ordered Hf0.5Zr0.5O2 (Pc, monoclinic), W-vacancy pair (W(Hf)–V(O)), polar orthorhombic phase, Hf and Zr in alternate (001) planes, charge 0, spin 1, on the O site with 2 Hf and 2 Zr at a mean 2.19 Å, about C1 symmetry, nucleus: Hf with 7 O at 2.05 to 2.25 Å, 3.49 Å from the atom with the most spin; DD-PBE0 on HSE06 geometries (remark: hardly checked against measurements for such a metal; the isotropic part lacks core polarization); isotropic component of the ¹⁷⁷Hf hyperfine tensor 7.42 MHz; ¹⁷⁷Hf anisotropic hyperfine parameter b (A∥ = a + 2b) 0.41 MHz
m-HfO2, F-Sr pair (F(O)–Sr(Hf)), charge 0, spin 1/2, on the O site with 3 Hf at a mean 2.08 Å, about C1 symmetry, nucleus: Hf with 7 O at 2.02 to 2.43 Å, 2.03 Å from the atom with the most spin; PBEsol on HSE06 geometries (remark: this charge is never the stable one; the isotropic part lacks core polarization); isotropic component of the ¹⁷⁷Hf hyperfine tensor -17.0 MHz; ¹⁷⁷Hf anisotropic hyperfine parameter b (A∥ = a + 2b) -0.73 MHz
corundum (Al2O3), Hf-Si pair (Hf(Al)–Si(Al)), charge -1, spin 1/2, about C3 symmetry, nucleus: Hf with 6 O at 1.99 to 2.22 Å, part of the defect, 2.66 Å from the atom with the most spin; r2SCAN on HSE06 geometries (remark: this charge is never the stable one; the isotropic part lacks core polarization); isotropic component of the ¹⁷⁷Hf hyperfine tensor 25.4 MHz; ¹⁷⁷Hf anisotropic hyperfine parameter b (A∥ = a + 2b) 1.32 MHz
hafnon (HfSiO4), Cu-on-Hf substitution (Cu(Hf)), charge -1, spin 1, about C2v symmetry, nucleus: Hf with 8 O at 2.12 to 2.29 Å, 3.45 Å from the atom with the most spin, mean of 2 alike; PBEsol on HSE06 geometries (remark: hardly checked against measurements for such a metal; the isotropic part lacks core polarization); isotropic component of the ¹⁷⁷Hf hyperfine tensor -3.31 MHz; ¹⁷⁷Hf anisotropic hyperfine parameter b (A∥ = a + 2b) 0.14 MHz
beta-Si3N4, Ge-Hf pair (Ge(Si)–Hf(Si)), charge -1, spin 1/2, about C1 symmetry, nucleus: Hf with 5 N at 2.00 to 2.66 Å, part of the defect and with the most spin; DD-PBE0 on HSE06 geometries (remark: hardly checked against measurements for such a metal; this charge is never the stable one; the orbital term is left out, and may be large; the isotropic part lacks core polarization); isotropic component of the ¹⁷⁷Hf hyperfine tensor 37.3 MHz; ¹⁷⁷Hf anisotropic hyperfine parameter b (A∥ = a + 2b) 16.2 MHz